First-principles data

Q: What does rev-vdW-DF2 give for CH₃CH₂CH₃(a) → CH₃CH₂CH₂(a) + H(a) on the Cu(111) facet?
A: The TS C···H distance (bond cleavage) is 1.84 Å, the modulus of the imaginary harmonic frequency of the transition structure on a rigid slab is 723 cm^-1, the Q_ads^TS (Bader, net) is -0.18 e and the ZPE difference between transition state and initial state is -0.17 eV.

Task: estimate the scalar-relativistic LDA result for an isolated pair of neutral Ar and Mn atoms (lowest electronic state found, relative to the separate atoms) (remark: not checked against measurements).
Answer: interatomic potential at 0.5 Å 884.1 eV, interatomic potential at 0.6 Å 515.7 eV, interatomic potential at 0.7 Å 293.9 eV, interatomic potential at 0.8 Å 169.5 eV, interatomic potential at 0.9 Å 104.7 eV and interatomic potential at 1 Å 69.37 eV

Task: estimate the r2SCAN on HSE06 geometries result for F on O's site next to a vacancy of Si in Si2N2O in Cmc21 (charge -1, spin 1, about C1 symmetry, nucleus: Si with 1 O at 1.62 Å and 3 N at 1.68 to 1.74 Å, 1.68 Å from the atom with the most spin).
Answer: spin density integrated over the atom's Voronoi cell 0.003 electrons

Q: What does optB88-vdW//rev-vdW-DF2 give for the reaction Al(C2H5)F* → Al(C2H5)* + F* on Al/Ir-terminated IrAl(110) (remark: this method puts whole depositions too far uphill)?
A: The reaction energy E_rxn, non-interacting separate adsorbates is 0.85 eV.